Formula & Space group & Method & Electrical resistivity along the a axis at 300 K [μΩ·cm] & c-axis resistivity at 300 K [μΩ·cm] \\
\hline
Sc$_{2}$AsS & R$\bar{3}$m, #166 & r2SCAN & 19 & 18 \\
Hf$_{2}$GaN & P6$_{3}$/mmc, #194 & r2SCAN & 21 & 26 \\